The reaction O(surface) + Cl2(g) → 2 Cl(surface) + 1/2 O2(g) on initially clean anatase TiO$_{2}$(101) after substitution of 0.9 O atoms per nm², each by 2 Cl (cell area 1.16 nm²) was studied in rev-vdW-DF2//r2SCAN+rVV10 (remark: not checked against measurements), where its mean reaction energy (from zero up to this coverage) equals -0.15 eV.